Simulation summary

Compound, Theory, Remark, Result
"amorphous hafnium silicon strontium oxide (Si/(Hf+Si+Sr) = 0.25, Sr/(Hf+Si+Sr) = 0.22)", r2SCAN with HSE06's shift, a learned potential made the glass, computed Tauc gap energy ET 5.78 eV; refractive index n at λ = 633 nm 1.841
"amorphous yttrium tantalum titanium oxide (Ta/(Y+Ta+Ti) = 0.33, Ti/(Y+Ta+Ti) = 0.07)", r2SCAN with HSE06's shift, a learned potential made the glass, computed Tauc gap energy ET 4.81 eV; refractive index n at λ = 633 nm 2.054
"a-Te-Sb-Se-As (25 at.% Sb, 25 at.% Se and 5 at.% As, balance Te)", r2SCAN with HSE06's shift, "a learned potential made the glass; this method failed a lab check: Tauc gap, between like materials", computed Tauc gap energy ET 0.841 eV
amorphous Hf58Si42 oxide, r2SCAN with HSE06's shift, a learned potential made the glass, computed Tauc gap energy ET 5.88 eV; refractive index n at λ = 633 nm 1.826
amorphous Hf64Sr22Sc14 oxynitride with 18% N, r2SCAN with HSE06's shift, a learned potential made the glass, computed Tauc gap energy ET 4.13 eV; refractive index n at λ = 633 nm 2.091
"a-SiBSrON (33.6 at.% Si, 3.7 at.% B, 3.7 at.% Sr, 24.2 at.% O and 34.8 at.% N)", r2SCAN with HSE06's shift, a learned potential made the glass, computed Tauc gap energy ET 4.88 eV; refractive index n at λ = 633 nm 1.833
amorphous Si36La14Te50 oxide, r2SCAN with HSE06's shift, a learned potential made the glass, computed Tauc gap energy ET 3.93 eV; refractive index n at λ = 633 nm 1.917
"amorphous tin indium silicon zinc oxide (In/(Sn+In+Si+Zn) = 0.27, Si/(Sn+In+Si+Zn) = 0.25, Zn/(Sn+In+Si+Zn) = 0.06)", r2SCAN with HSE06's shift, a learned potential made the glass, computed Tauc gap energy ET 2.82 eV; refractive index n at λ = 633 nm 1.915
amorphous tantalum aluminum oxide (Al/(Ta+Al) = 0.34), r2SCAN with HSE06's shift, a learned potential made the glass, computed Tauc gap energy ET 4.76 eV; refractive index n at λ = 633 nm 1.979
amorphous tantalum yttrium oxide (Y/(Ta+Y) = 0.38), r2SCAN with HSE06's shift, a learned potential made the glass, computed Tauc gap energy ET 4.96 eV; refractive index n at λ = 633 nm 2.060
"amorphous tin aluminum zinc oxide (Al/(Sn+Al+Zn) = 0.32, Zn/(Sn+Al+Zn) = 0.05)", r2SCAN with HSE06's shift, a learned potential made the glass, computed Tauc gap energy ET 2.79 eV; refractive index n at λ = 633 nm 1.965
"amorphous tin zinc tungsten oxide (Zn/(Sn+Zn+W) = 0.29, W/(Sn+Zn+W) = 0.15)", r2SCAN with HSE06's shift, a learned potential made the glass, computed Tauc gap energy ET 3.14 eV; refractive index n at λ = 633 nm 2.063
"amorphous lanthanum zirconium silicon oxide (Zr/(La+Zr+Si) = 0.24, Si/(La+Zr+Si) = 0.19)", r2SCAN with HSE06's shift, a learned potential made the glass, computed Tauc gap energy ET 5.37 eV; refractive index n at λ = 633 nm 2.009
amorphous La30Si15Te55 oxide, r2SCAN with HSE06's shift, a learned potential made the glass, computed Tauc gap energy ET 4.04 eV; refractive index n at λ = 633 nm 2.008
"amorphous aluminum magnesium silicon oxide (Mg/(Al+Mg+Si) = 0.28, Si/(Al+Mg+Si) = 0.18)", r2SCAN with HSE06's shift, a learned potential made the glass, computed Tauc gap energy ET 5.44 eV; refractive index n at λ = 633 nm 1.640
amorphous lanthanum hafnium zirconium oxide (La₀.₈₄Hf₀.₁₁Zr₀.₀₅O₁.₅₈), r2SCAN with HSE06's shift, a learned potential made the glass, computed Tauc gap energy ET 5.09 eV; refractive index n at λ = 633 nm 2.096
"a-HfBaON (33.7 at.% Hf, 6.9 at.% Ba, 29.7 at.% O and 29.7 at.% N)", r2SCAN with HSE06's shift, a learned potential made the glass, computed Tauc gap energy ET 3.01 eV; refractive index n at λ = 633 nm 2.384
"amorphous aluminum silicon hafnium oxide (Si/(Al+Si+Hf) = 0.21, Hf/(Al+Si+Hf) = 0.11)", r2SCAN with HSE06's shift, a learned potential made the glass, computed Tauc gap energy ET 6.08 eV; refractive index n at λ = 633 nm 1.670
"amorphous aluminum silicon titanium hafnium oxide (Si/(Al+Si+Ti+Hf) = 0.26, Ti/(Al+Si+Ti+Hf) = 0.13, Hf/(Al+Si+Ti+Hf) = 0.12)", r2SCAN with HSE06's shift, a learned potential made the glass, computed Tauc gap energy ET 4.25 eV; refractive index n at λ = 633 nm 1.763
"amorphous silicon boron phosphorus oxide (B/(Si+B+P) = 0.24, P/(Si+B+P) = 0.05)", r2SCAN with HSE06's shift, a learned potential made the glass, computed Tauc gap energy ET 8.03 eV; refractive index n at λ = 633 nm 1.463
"a-HfScON (25.3 at.% Hf, 12.5 at.% Sc, 47.9 at.% O and 14.3 at.% N)", r2SCAN with HSE06's shift, a learned potential made the glass, computed Tauc gap energy ET 3.83 eV; refractive index n at λ = 633 nm 2.260
amorphous aluminum hafnium oxide (Al₀.₉Hf₀.₁O₁.₅₅), r2SCAN with HSE06's shift, a learned potential made the glass, computed Tauc gap energy ET 6.07 eV; refractive index n at λ = 633 nm 1.726
"a-SiBCaON (36.6 at.% Si, 2.5 at.% B, 2.1 at.% Ca, 18.8 at.% O and 40 at.% N)", r2SCAN with HSE06's shift, a learned potential made the glass, computed Tauc gap energy ET 4.77 eV; refractive index n at λ = 633 nm 1.846
"a-As-Te-Ge (38 at.% Te and 24 at.% Ge, balance As)", r2SCAN with HSE06's shift, "a learned potential made the glass; this method failed a lab check: Tauc gap, between like materials", computed Tauc gap energy ET 0.695 eV
"amorphous tantalum scandium hafnium oxide (Sc/(Ta+Sc+Hf) = 0.27, Hf/(Ta+Sc+Hf) = 0.15)", r2SCAN with HSE06's shift, a learned potential made the glass, computed Tauc gap energy ET 4.87 eV; refractive index n at λ = 633 nm 2.110
"amorphous titanium lanthanum niobium oxide (La/(Ti+La+Nb) = 0.18, Nb/(Ti+La+Nb) = 0.14)", r2SCAN with HSE06's shift, a learned potential made the glass, computed Tauc gap energy ET 4.18 eV; refractive index n at λ = 633 nm 2.299
amorphous Hf87Y13 oxide, r2SCAN with HSE06's shift, a learned potential made the glass, computed Tauc gap energy ET 5.48 eV; refractive index n at λ = 633 nm 2.095
"a-Te-S-Ge (37 at.% S and 19 at.% Ge, balance Te)", r2SCAN with HSE06's shift, "a learned potential made the glass; this method failed a lab check: Tauc gap, between like materials", computed Tauc gap energy ET 0.885 eV
"a-As-Se-Te (40 at.% Se and 12 at.% Te, balance As)", r2SCAN with HSE06's shift, "a learned potential made the glass; this method failed a lab check: Tauc gap, between like materials", computed Tauc gap energy ET 1.16 eV
"amorphous yttrium aluminum zirconium oxide (Al/(Y+Al+Zr) = 0.28, Zr/(Y+Al+Zr) = 0.16)", r2SCAN with HSE06's shift, a learned potential made the glass, computed Tauc gap energy ET 5.42 eV; refractive index n at λ = 633 nm 1.941
"a-HfSiAlON (15.3 at.% Hf, 11 at.% Si, 10.2 at.% Al, 54.6 at.% O and 8.9 at.% N)", r2SCAN with HSE06's shift, a learned potential made the glass, computed Tauc gap energy ET 4.63 eV; refractive index n at λ = 633 nm 1.883
a-Zr-Hf-Si-Ti-O (cation ratio Zr:Hf:Si:Ti = 47:31:16:6), r2SCAN with HSE06's shift, a learned potential made the glass, computed Tauc gap energy ET 4.93 eV; refractive index n at λ = 633 nm 2.031